Simulation summary

Q: What does HSE06 ΔSCF on r²SCAN+rVV10 geometries give for a C atom (in C2H4Ga; bonded to 2 H, C and Ga; one of 2 alike) of the adsorbed product of the step O-GaEt2* → O-Ga(CH2CH2)* + C2H6 (earlier: GaEt3 binds at O-H and loses Et as C2H6) on α-cristobalite SiO2(101) with 4.9 Q³ silanols/nm² (coverage 0.61 per nm²) (remark: not checked against measurements; the product may have lower forms)?
A: The C 1s CLS relative to C bonded to 2 H, C and Ga in gas-phase TEGa is -0.55 eV.